First-principles data

formula	space group	system	method	formation energy E_f [eV]
GaAl6P4As3	R3m	neutral H interstitial, 42-atom cell, from the pure elements	DFT (r2SCAN)	1.90